Task: estimate the vdW-DF result for a (001)-oriented BaAsF surface in Cmcm, No. 63 (10.8 Å slab).
Answer: density of states within about 0.2 eV of the Fermi energy 0.170 states/eV per atom

Q: What does r²SCAN give for a (100)-oriented Sc2Ru3Al surface in Cmmm, No. 65 (10.8 Å slab)?
A: The density of states within about 0.2 eV of the Fermi energy is 0.883 states/eV per atom.